DFT results

ordered Ge0.5Si0.5O2 [Cmmm], [010] axis strained uniaxially by +1%
functional: DFT (LDA)
remark: doubtful: it includes the strain energy of another functional's geometry
strain energy E_s: 4.110 meV/atom

β-Ga2O3, +3% [010] uniaxial strain, lateral dimensions fixed
functional: DFT-PBEsol
strain energy E_s: 9.188 meV/atom
tension-positive uniaxial stress: 8.862 GPa

InGa2AlO6 [R3], -0.5% uniaxial strain along [1-100]
functional: DFT-r2SCAN
strain energy E_s: 0.239 meV/atom
tension-positive uniaxial stress: -1.389 GPa

Ag2Al3 [P-3m1], -4.5% uniaxial strain along [0001]
functional: PET-OMat-S (machine-learned potential)
strain energy E_s: 13.11 meV/atom
tension-positive uniaxial stress: -5.348 GPa